Calculated properties

1. Mo(s) formation from Mo(C6H6)2(g) and 3 (CH3)3CNH2(g) with 3 CH3CN(g) and 9 C2H4(g) as by-products: RPBE//rev-vdW-DF2 (remark: this method missed its lab check, putting depositions too far uphill) reaction energy (electronic) 6.47 eV, reaction free energy ΔG(T = 200 °C, pi = 1 bar for each gas) -1.06 eV, reaction free energy ΔG(T = 300 °C, pi = 1 bar for each gas) -2.45 eV, reaction free energy ΔG(T = 400 °C, pi = 1 bar for each gas) -3.83 eV
2. reaction Ru(Me-amd)2(CO)2(g) + 7/2 CH3OH(g) → Ru(s) + 11/2 CO(g) + 2 N2(g) + 8 CH4(g), Me-amd: N,N'-dimethylacetamidinate: optB88-vdW//rev-vdW-DF2 (remark: this method missed its lab check, putting depositions too far uphill) reaction energy (electronic) 0.86 eV, reaction free energy ΔG(T = 200 °C, pi = 1 bar for each gas) -7.35 eV, reaction free energy ΔG(T = 300 °C, pi = 1 bar for each gas) -8.84 eV, reaction free energy ΔG(T = 400 °C, pi = 1 bar for each gas) -10.31 eV